r2SCAN predicts that Cu (fcc) sigma-3 (111)[1-10] symmetric tilt grain boundary containing Sb (one solute atom per 0.66 nm²) (remark: only its sign was checked against measurements) has a Rice-Wang change in cleavage work per impurity atom (negative when embrittling), impurity at its minimum-energy site on either cleaved surface of -1.97 eV and a change in work of separation per unit area (solute at its most stable site on either fracture surface) of -0.48 J/m^2.
HSE06-D3(BJ)//r2SCAN+rVV10 with a ωB97M-V cluster correction predicts that the etch step (*N)2(*NH)SiBr + HF(g) → (*N)2SiBrF···*NH2 (HF adding across the Si-N back bond (to *NH)) on β-Si3N4(0001) with 6.0 NH2 and 6.0 NH per nm² (1.50 nm² cell) (remark: not checked against measurements) has a ΔE<sub>ads</sub> prior to reaction (< 0 when bound) of -0.77 eV.
HSE06 predicts that a Hf–vacancy defect pair (HfAl–VN) in 2H-aluminum nitride (charge -1, spin 1/2, about C1 symmetry, nucleus: Al with 4 N at 1.87 to 1.90 Å, 5.3 Å from the atom with the most spin) (remark: the isotropic part lacks core polarization) has an aluminum-27 A-tensor principal value closest to zero of 26.7 MHz, an intermediate-magnitude principal component of A(²⁷Al) of 26.8 MHz and a ²⁷Al principal hyperfine constant A<sub>ii</sub> (largest in magnitude) of 32.1 MHz.
HSE06 on r2SCAN+rVV10 geometries predicts that zincblende ZnO with 4.17% of the anion sites occupied by S (stress-free, Zn48O46S2 cell) (remark: this method missed its lab check) has a theoretical band gap (counting any defect levels) of 2.4 eV.
rev-vdW-DF2//r2SCAN+rVV10 gives the etch step *InCl + HCl(g) → *InCl-Cl + H (on 1 As) (HCl splitting its H-Cl bond; once the site has reacted with 1 HCl) on bare In<sub>0.5</sub>Ga<sub>0.5</sub>As(110) slab (1.46 nm² cell) (remark: not checked against measurements; a higher saddle may lie on the way; other bonds change too; the alloy is an ordered stand-in; the product isn't quite the equation's; the saddle covers only a later part of the step; the saddle covers only part of the step) a reverse activation barrier of 0.55 eV.
rev-vdW-DF2 gives one Nb atom filling a single Si vacancy 3.3 Å beneath the Ni/Si-terminated (010) facet of NiSi (axes b < a < c) (remark: this method missed its lab check on pure metals) a Nb-for-Si substitution energy vs. solid niobium and silicon of 1.43 eV and an E<sub>seg</sub> (vs. equivalent site 5.0 Å deep, negative when this site is preferred) of -0.52 eV.
HSE06 predicts that an O vacancy near the interface of ZrO<sub>2</sub>/SiO<sub>2</sub> on Si(001) (0.8 Å into the amorphous SiO2 from interface 3, the second interface of SiO2 with ZrO2, at a site bonded to 1 Si + 2 Zr) (remark: one site in one model; a metastable level; not converged with the cell's size; this method missed its lab check) has a thermodynamic transition level ε(+2/+1) relative to the Si valence band maximum of 0.43 eV, a trap depth below the Si conduction band, +2/+1 transition of 0.70 eV, a (+2/+1) charge transition level above the a-ZrO<sub>2</sub> VBM of 3.72 eV, a trap level (+2/+1) below E<sub>C</sub> of a-ZrO<sub>2</sub> of 1.34 eV, a (+2/+1) charge transition level above the a-SiO<sub>2</sub> VBM of 4.27 eV and a trap level (+2/+1) below E<sub>C</sub> of a-SiO<sub>2</sub> of 3.21 eV.
r2SCAN+rVV10 predicts that the reaction Si-Si + H2 → Si-H + H-Si of one molecule with one Si-Si bond in Si<sub>44</sub>O<sub>66</sub> model of amorphous SiOₓ with x = 1.5 (at one 2.34 Å bond picked as typical, with the attacked Si bonded to 2 O and 2 Si, and the leaving Si to 4 Si at angles of 96°, 97° and 104° to the bond, with the molecule beside it, before it reacts) (remark: the glass is a bond-switching model) has a Si···Si separation between the attacked centre and the departing atom of 2.34 angstrom, an interatomic distance from the attacked Si center to the attacking H of the reacting molecule of 3.22 angstrom, an internuclear distance r between the attacking and transferred H atoms of the molecule of 0.75 angstrom and a separation between the departing silicon and the hydrogen being transferred of 2.80 angstrom.